Relaxed structures from a DFT study of Ru at the Σ9 (114)[1-10] symmetric tilt grain boundary in fcc Rh

They can include metastable forms and reference structures, such as a clean host or a free molecule. Learned potentials proposed many of the starting structures, and made any amorphous part.

A bicrystal and its third vector (Rh215Ru), relaxed in r2SCAN:
216
Lattice="10.7498 0 0 5.3749 11.4019 0.0041 0 0.0087 24.4957" pbc="T T T"
Rh 3.36 2.841 0.063
Rh 6.047 2.841 0.064
Rh 8.733 2.841 0.063
Rh 11.422 2.841 0.064
Rh 6.047 10.679 0.659
Rh 8.735 10.68 0.659
Rh 11.422 10.679 0.659
Rh 14.108 10.68 0.659
Rh 3.359 6.331 1.079
Rh 6.047 6.332 1.079
Rh 8.734 6.331 1.079
Rh 11.422 6.33 1.079
Rh 2.016 1.374 1.725
Rh 4.703 1.374 1.726
Rh 7.39 1.374 1.726
Rh 10.078 1.374 1.725
Rh 2.014 4.125 2.22
Rh 4.702 4.124 2.22
Rh 7.389 4.124 2.22
Rh 10.077 4.125 2.22
Rh 6.046 8.624 2.245
Rh 8.734 8.624 2.241
Rh 11.421 8.623 2.241
Rh 14.108 8.624 2.241
Rh 6.047 11.064 3.197
Rh 8.734 11.062 3.196
Rh 11.422 11.061 3.196
Rh 14.109 11.062 3.196
Rh 4.702 6.618 3.372
Rh 7.391 6.618 3.372
Rh 10.078 6.62 3.373
Rh 12.765 6.62 3.373
Rh 3.359 2.267 3.842
Rh 6.047 2.266 3.844
Rh 8.735 2.267 3.842
Rh 11.421 2.268 3.841
Rh 4.703 9.164 4.443
Rh 7.39 9.164 4.443
Rh 10.078 9.165 4.446
Rh 12.765 9.164 4.446
Rh 3.359 4.726 4.651
Rh 6.046 4.725 4.652
Rh 8.733 4.725 4.651
Rh 11.421 4.727 4.651
Rh 2.016 0.38 5.327
Rh 4.703 0.378 5.327
Rh 7.391 0.378 5.327
Rh 10.078 0.38 5.327
Rh 6.047 7.222 5.624
Rh 8.734 7.225 5.626
Rh 11.422 7.223 5.628
Rh 14.109 7.225 5.626
Rh 4.703 2.849 6.127
Rh 7.391 2.849 6.127
Rh 2.015 2.851 6.124
Rh 10.078 2.851 6.124
Rh 6.047 9.88 6.627
Rh 8.733 9.879 6.624
Rh 11.422 9.881 6.629
Rh 14.111 9.879 6.624
Rh 4.703 5.32 6.924
Rh 7.39 5.32 6.924
Rh 10.078 5.323 6.922
Rh 12.765 5.323 6.922
Rh 0.672 0.976 7.602
Rh 3.361 0.974 7.6
Rh 6.047 0.976 7.595
Rh 8.733 0.974 7.6
Rh 4.702 7.939 7.806
Rh 7.391 7.94 7.806
Rh 10.08 7.941 7.81
Rh 12.763 7.941 7.811
Rh 3.359 3.436 8.402
Rh 6.047 3.426 8.413
Rh 8.735 3.436 8.402
Rh 11.422 3.426 8.404
Rh 7.392 10.485 8.879
Rh 10.087 10.497 8.896
Rh 12.756 10.496 8.896
Rh 15.451 10.485 8.879
Rh 11.421 6.034 9.047
Rh 3.358 6.042 9.051
Rh 6.046 6.04 9.052
Rh 8.734 6.042 9.051
Rh 2.018 1.578 10.033
Rh 10.077 1.577 10.033
Rh 6.048 8.48 10.006
Rh 8.734 8.478 10.006
Rh 11.422 8.503 10.018
Rh 14.111 8.478 10.006
Rh 4.709 1.554 10.072
Rh 7.386 1.554 10.07
Rh 4.702 4.324 10.518
Rh 7.392 4.324 10.518
Rh 10.079 4.329 10.519
Rh 12.764 4.329 10.519
Rh 6.046 10.764 11.177
Rh 8.743 10.768 11.173
Ru 11.421 10.764 11.185
Rh 14.1 10.767 11.174
Rh 3.359 6.427 11.583
Rh 6.046 6.427 11.585
Rh 8.733 6.427 11.583
Rh 11.421 6.426 11.582
Rh 3.357 2.878 12.193
Rh 6.046 2.884 12.195
Rh 8.735 2.878 12.193
Rh 11.421 2.875 12.19
Rh 4.702 8.562 12.314
Rh 7.389 8.562 12.314
Rh 10.079 8.567 12.311
Rh 12.762 8.567 12.311
Rh 2.015 0.737 12.895
Rh 4.7 0.736 12.888
Rh 7.392 0.736 12.887
Rh 10.077 0.737 12.895
Rh 4.703 5.092 13.332
Rh 7.39 5.092 13.332
Rh 10.077 5.092 13.33
Rh 12.766 5.092 13.33
Rh 11.421 10.061 13.949
Rh 6.046 10.044 13.968
Rh 8.733 10.042 13.968
Rh 14.108 10.042 13.968
Rh 2.016 2.795 14.489
Rh 4.704 2.797 14.491
Rh 7.389 2.797 14.491
Rh 10.077 2.795 14.489
Rh 6.047 7.297 14.474
Rh 8.735 7.292 14.473
Rh 11.422 7.301 14.468
Rh 14.11 7.292 14.474
Rh 2.016 0.357 15.437
Rh 4.703 0.36 15.436
Rh 7.391 0.36 15.436
Rh 10.078 0.357 15.437
Rh 3.36 4.799 15.622
Rh 6.047 4.806 15.626
Rh 8.734 4.799 15.622
Rh 11.422 4.799 15.621
Rh 4.703 9.152 16.087
Rh 7.392 9.152 16.087
Rh 10.081 9.152 16.081
Rh 12.764 9.152 16.081
Rh 3.359 2.253 16.69
Rh 6.047 2.254 16.69
Rh 8.734 2.253 16.69
Rh 11.421 2.253 16.69
Rh 4.701 6.693 16.904
Rh 7.39 6.693 16.904
Rh 10.077 6.694 16.9
Rh 12.764 6.694 16.9
Rh 6.046 11.041 17.568
Rh 8.734 11.039 17.568
Rh 11.421 11.039 17.569
Rh 14.108 11.039 17.568
Rh 2.015 4.194 17.873
Rh 4.702 4.194 17.874
Rh 7.391 4.194 17.874
Rh 10.078 4.194 17.873
Rh 6.047 8.57 18.371
Rh 8.733 8.568 18.371
Rh 11.421 8.57 18.369
Rh 14.109 8.568 18.37
Rh 2.015 1.539 18.872
Rh 4.702 1.54 18.871
Rh 7.39 1.54 18.871
Rh 10.077 1.539 18.872
Rh 3.358 6.097 19.173
Rh 6.047 6.097 19.173
Rh 8.735 6.097 19.173
Rh 11.422 6.098 19.172
Rh 7.391 10.445 19.841
Rh 10.078 10.444 19.841
Rh 12.766 10.444 19.841
Rh 15.453 10.445 19.841
Rh 3.359 3.48 20.055
Rh 6.046 3.48 20.055
Rh 8.734 3.479 20.055
Rh 11.421 3.48 20.055
Rh 4.701 7.985 20.652
Rh 7.39 7.985 20.653
Rh 10.077 7.986 20.653
Rh 12.763 7.986 20.653
Rh 0.671 0.934 21.125
Rh 3.358 0.935 21.124
Rh 6.046 0.935 21.124
Rh 8.734 0.935 21.124
Rh 4.702 5.377 21.303
Rh 7.39 5.377 21.303
Rh 10.078 5.377 21.303
Rh 12.764 5.377 21.303
Rh 2.015 2.939 22.257
Rh 4.702 2.939 22.257
Rh 7.39 2.939 22.257
Rh 10.077 2.939 22.257
Rh 6.046 9.841 22.275
Rh 8.734 9.842 22.272
Rh 11.42 9.841 22.274
Rh 14.107 9.842 22.272
Rh 3.359 7.093 22.771
Rh 6.047 7.094 22.77
Rh 8.734 7.093 22.771
Rh 11.422 7.093 22.771
Rh 2.016 0.645 23.418
Rh 4.703 0.645 23.417
Rh 7.39 0.645 23.417
Rh 10.078 0.645 23.418
Rh 4.703 4.996 23.84
Rh 7.39 4.996 23.84
Rh 10.078 4.996 23.84
Rh 12.766 4.996 23.84
Rh 4.703 8.56 24.434
Rh 7.39 8.56 24.434
Rh 10.078 8.56 24.433
Rh 12.766 8.56 24.433

A bicrystal and its third vector (Rh53Ru), relaxed in r2SCAN:
54
Lattice="2.6874 0 0 0 11.4019 0.0133 -0.0003 0.0286 24.4917" pbc="T T T"
Rh 0.672 2.846 0.064
Rh 0.673 10.681 0.661
Rh 0.672 6.332 1.082
Rh 2.016 1.374 1.723
Rh 2.016 4.125 2.214
Rh 0.671 8.626 2.248
Rh 0.672 11.066 3.201
Rh 2.015 6.619 3.374
Rh 0.673 2.265 3.842
Rh 2.015 9.166 4.449
Rh 0.672 4.723 4.646
Rh 2.016 0.375 5.334
Rh 0.671 7.223 5.627
Rh 2.016 2.847 6.127
Rh 0.672 9.88 6.632
Rh 2.015 5.321 6.916
Rh 0.671 0.978 7.604
Rh 2.015 7.942 7.813
Rh 0.672 3.428 8.397
Rh 2.015 10.51 8.917
Rh 0.671 6.03 9.036
Rh 0.672 8.5 10.011
Rh 2.016 1.539 10.113
Rh 2.016 4.321 10.506
Ru 0.673 10.755 11.19
Rh 0.672 6.428 11.559
Rh 0.673 2.917 12.209
Rh 2.016 8.572 12.312
Rh 2.017 0.761 12.862
Rh 2.016 5.14 13.338
Rh 0.672 10.093 13.935
Rh 2.015 2.838 14.493
Rh 0.672 7.337 14.477
Rh 2.015 0.401 15.424
Rh 0.671 4.844 15.626
Rh 2.015 9.193 16.069
Rh 0.672 2.287 16.686
Rh 2.015 6.736 16.901
Rh 0.672 11.081 17.559
Rh 2.015 4.231 17.871
Rh 0.672 8.612 18.364
Rh 2.015 1.58 18.871
Rh 0.672 6.136 19.168
Rh 2.015 10.487 19.834
Rh 0.672 3.522 20.053
Rh 2.016 8.027 20.642
Rh 0.672 0.977 21.123
Rh 2.015 5.42 21.299
Rh 2.016 2.983 22.255
Rh 0.672 9.885 22.271
Rh 0.672 7.14 22.764
Rh 2.015 0.687 23.415
Rh 2.015 5.043 23.834
Rh 2.015 8.602 24.433
